Crystal; Space group; Case; Method; Remark; Result; experiment
GeSb2Se4; -; sheet, -1% uniaxial strain in its plane, at right angles to a shortest lattice vector; rev-vdW-DF2; doubtful; ionization potential 5.01 eV; -
Cu9PrMg2; P63/mmc, No. 194; -; LDA; -; energy of formation -0.13 eV per atom; -
Sr2HfRuO6; C2/m; +4.5% biaxial strain in the (001) plane; r²SCAN; -; "lattice constant a 10.24 Å; lattice constant b 5.908 Å; lattice constant c 5.616 Å; density 6.786 g/cm³; mean distance to the nearest neighbour 2.139 Å; shortest distance from Sr to its first shell of neighbours 2.591 Å"; -
WRe; Pm-3m; -; GGA-PBEsol; without LO-TO splitting; top optical phonon 92 cm⁻¹; -
Si11C; Pm; +0.5% biaxial strain in the (001) plane; r²SCAN; -; "lattice constant a 6.487 Å; lattice constant b 3.739 Å; lattice constant c 9.114 Å; density 2.411 g/cm³; mean distance to the nearest neighbour 2.206 Å; shortest distance from Si to its first shell of neighbours 1.941 Å"; -
SnHfSr2O6; P4/mcc, No. 124; -; GGA-PBE; -; calculated band gap 3.31 eV; -
In3Al3Sc2O12; R3, No. 146; -; LAK; -; mean electron mass 0.38 electron masses; -
ZrTa3Si4C8; I-4m2; -; PET-OMAD-S (machine-learned potential); -; volume 12.4 Å³ per atom; -
Pb8S2Se3Te3; Pm; -; GGA-PBE; -; volume 38.5 Å³ per atom; -
SnTi2SrO6; P4/mmm, No. 123; -; MACE-MPA-0+D3(BJ) (machine-learned potential); -; energy of formation -2.91 eV per atom; -
Ga2In2SSe3; P3m1, No. 156; (0001) in-plane biaxial strain of +2%; PBE+D4; -; "energy relative to the unstrained cell 5.018 meV/atom; mean in-plane stress, positive in tension 1.635 GPa"; -
KO4Cl; F-43m, No. 216; -; GGA-PBE; without LO-TO splitting; top optical phonon 1016 cm⁻¹; -
VSiC2; P3m1, No. 156; at the lattice parameters of MoSiC2; GGA-PBEsol; -; "mean distance to the nearest neighbour 1.932 Å; mean distance from the V site to its 4 nearest neighbours 1.987 Å"; -
AlNiFeMn; F-43m, No. 216; -; SCAN; -; net moment 1.00 μB per atom; -
Ga3N2Sb; P3m1; -; LDA; doubtful; density of states within about 0.4 eV of the Fermi level 0.203 states/eV per atom; -
ScTaO4; P-4m2; -; PBE+U; -; volume 10.8 Å³ per atom; -
HfSSe; P3m1, No. 156; P3m1 ordering, 25% unlike pairs; HSE06@PBE; -; calculated band gap 0.97 eV; -
NiFeMn; P3m1, No. 156; under uniaxial strain of -2.25% in the [0001] direction; optB88-vdW; -; calculated band gap 0.00 eV; -
SnZnCr4C2; P-6m2, No. 187; -; GGA-PBE; -; net moment 0.14 μB per atom; -
SnZn2Hg; F-43m, No. 216; -; LDA; -; energy of formation 0.25 eV per atom; -
KF; Fm-3m; -; GGA-PBEsol; -; calculated smallest direct gap 6.126 eV; band gap 10.8 eV (rock salt, mostly low-temperature values)
NiPtCoMn; Pmmm, No. 47; -; GGA-PBE; -; "lattice constant a 3.686 Å; lattice constant b 3.692 Å; lattice constant c 3.719 Å; density 12.06 g/cm³; mean distance to the nearest neighbour 2.609 Å"; -
Co2RuMnGe2; P-3m1, No. 164; -; LDA; -; "density of states within about 0.2 eV of the Fermi level 0.520 states/eV per atom; spin polarisation near the Fermi level 60.12 %; largest spin moment on one atom 2.999 μB"; -
PbZnSnSe4; I-4; +1% uniaxial strain along [001]; r²SCAN; -; calculated band gap 0.89 eV; -
W4TaZrN6; P3m1, No. 156; -; r²SCAN; -; calculated band gap 0.00 eV; -
D022 Al3Ti; -; -; GGA-PBE; -; density of states within about 0.2 eV of the Fermi level 0.436 states/eV per atom; -
Cs2Ge2Cl3I3; P-4m2, No. 115; -; GGA-PBE; -; calculated smallest direct gap 0.782 eV; -
rock-salt GaN; Fm-3m; -; GGA-PBEsol; -; "shear modulus (Hill average) 153.6 GPa; Young's modulus (Hill average) 377.4 GPa; elastic constant C11 355.1 GPa; elastic constant C12 170.1 GPa; elastic constant C44 215.7 GPa"; GaN (hexagonal, P63mc): shear modulus 121 GPa (Voigt average of measured single-crystal stiffnesses), Young's modulus 305 GPa (Voigt average of measured single-crystal stiffnesses)
GaIn2NAs2; Imm2, No. 44; -; PET-OMat-S (machine-learned potential); -; lowest optical phonon at the zone centre (negative if imaginary) 46.26 cm⁻¹; -
CdS; P63mc, No. 186; sheared by +1.2% between the [11-20] and [1-100] axes; Stillinger-Weber (force field); -; "energy relative to the unstrained cell 0.468 meV/atom; shear stress 0.504 GPa"; -
SnGe2Se3; Cm, No. 8; -; GGA-PBEsol; -; "shortest distance from Ge to its first shell of neighbours 2.628 Å; longest distance from Ge to its first shell of neighbours 3.148 Å"; -
InPt2LiF8; I422, No. 97; -; GGA-PBE; -; "density 7.122 g/cm³; mean distance to the nearest neighbour 2.061 Å; lattice constant a 5.411 Å; lattice constant c 10.57 Å; mean distance from the Pt site to its 4 nearest neighbours 2.013 Å"; -